DFT results

According to r2SCAN meta-GGA, hexagonal LiNb2B6 (P6/mmm, no. 191) has an imaginary part of the dielectric constant due to interband transitions at 3 eV of 15 and an imaginary part of the dielectric constant due to interband transitions at 5 eV of 9.5.

According to r2SCAN meta-GGA, hexagonal La2NiSi3 (P6/mmm, no. 191) has a mean atomic volume of 21.1 Å³ per atom.

At the r2SCAN meta-GGA level, monoclinic Y4Ni2InSn4 (C2/m, no. 12) shows an Y 4d contribution to N(E_F) in states per eV per Y atom of 0.49, a Ni 3d contribution to N(E_F) in states per eV per Ni atom of 0.47, an In 5s contribution to N(E_F) in states per eV per In atom of 0.031, an In 5p contribution to N(E_F) in states per eV per In atom of 0.19, a Sn 5s contribution to N(E_F) in states per eV per Sn atom of 0.013 and a Sn 5p contribution to N(E_F) in states per eV per Sn atom of 0.21.

According to r2SCAN+rVV10, monoclinic Cs2CaCu2Cl6 (C2/m, no. 12) has a mean atomic volume of 28.1 Å³ per atom.